Computed values

Compound, Theory, Remark, Electronic reaction energy [eV], Reaction free energy with each gas at 1 bar (200 °C) [eV], Reaction free energy with each gas at 1 bar (300 °C) [eV], Reaction free energy with each gas at 1 bar (400 °C) [eV]
molybdenum film growth reaction MoCl₄(g) + 2 CH₃CH(CH₃)OH(g) → Mo(s) + 2 CH₃C(CH₃)O(g) + 4 HCl(g), rev-vdW-DF2, "this method missed its lab check, putting depositions too far uphill", 1.93, -0.52, -0.94, -1.35